DFT results

* CuLaMgSe3(100) surface in P2_1/m, terminated by Se over Mg: r2SCAN direction-averaged surface stress (tensile positive) 0.1 N/m
* PdSbZr(100) surface in Pnma, terminated by Zr over Pd: r2SCAN direction-averaged surface stress (tensile positive) -1.8 N/m
* Ba3Se8V2(0001) surface in R-3m, terminated by Ba over 3 Se, from the bulk band edges: r²SCAN+rVV10 VBM depth below vacuum 4.02 eV
* F3In2(100) surface in C2/m, terminated by In over F: r2SCAN outward displacement of the outermost In atoms relative to the slab centre -0.71 angstrom
* lithium bisulfate(011) surface in P2_1/c, terminated by HO over O: r²SCAN+rVV10 offset of occupied surface levels above the VB edge 0.62 eV, direction-averaged surface stress (tensile positive) 0.0 N/m
* KNaNdO5Ta in P4/nmm, O-site vacancy, on the 8j site with fractional coordinates 0.02, 0.02, 0.67: DD-RSH-CAM (remark: further charges may be stable; 4f levels left out) ε(0/2+) − Ev 5.35 eV, Ec − ε(0/2+) 1.46 eV
* SbAs3Se6 in P21/m, Sb vacancy, in the growth that favours it most: r²SCAN+rVV10 with HSE06 band edges formation energy in the +1 charge state with the Fermi level at the valence band maximum 0.44 eV, formation energy in the -1 charge state with the Fermi level at the valence band maximum 1.11 eV, formation energy in the -3 charge state with the Fermi level at the valence band maximum 1.53 eV
* ordered Mg0.75Cd0.25Se(210) surface in P-43m, terminated by a half-occupied layer of MgCd over 2 Se, from the bulk band edges: r²SCAN+rVV10 VBM depth below vacuum 6.52 eV